Simulation summary

compound, symmetry, system, method, remark, ionization energy [eV], expt.
(010) Cu2GeHgS3Se surface, Cm, 11.7 Å thick film, TM, -, 5.47, -
(010) Al2AsIn2Sb3 surface, P1, 6.6 Å thick film, optPBE-vdW, -, 4.98, -
Sc2S2BrI, Pmm2, "sheet, 2 layers", HSE06+D3, doubtful, 6.74, -
(100) InKTe2 surface, I4/mcm, 12.8 Å thick film, HISS+SOC, -, 5.91, -
(001) B1 AgCl surface, -, 10.9 Å thick film, PBE0@PBE, -, 7.13, AgCl (Fm-3m): ionisation energy = 6 eV (photoemission threshold)
(010) Ba4Br4Ge surface, C2/m, 9.5 Å thick film, r2SCAN meta-GGA, -, 2.41, -
(100) Be2SSe4Zn3 surface, I-4m2, 5.7 Å thick film, r2SCAN+rVV10, -, 5.78, -
SnTe, Pnma, "free-standing 2D crystal, 1L", HSE06 hybrid DFT, -, 4.30, -
Pt2SSe3, P2_1/m, "free-standing 2D crystal, N = 2 layers", r2SCAN+D3(BJ), -, 5.44, -
CdI3Li, C2/m, "free-standing 2D crystal, N = 2 layers", r2SCAN+D3(BJ), -, 6.60, -
geikielite (MgO3Ti), -, "(10-11) surface, 4.2 Å thick film", r2SCAN+D3(BJ), -, 5.59, -
(11-20) InS2Sc surface, P6_3/mmc, 9.2 Å thick film, HSEsol, -, 4.51, -
MgCdS2, -, "(010) film, about 13 Å thick, with Zn for the outermost Mg", r2SCAN meta-GGA, -, 5.54, -
SrCF, C2/m, "(010) surface, 6.1 Å film", HSEsol, -, 5.23, -
(010) BiFeO6Pb2 surface, C2/m, 11.3 Å thick film, r2SCAN meta-GGA, not the ground state, 5.79, -
(11-20) CHf2N4 surface, P-3m1, 5.3 Å thick film, HISS+SOC, -, 5.83, -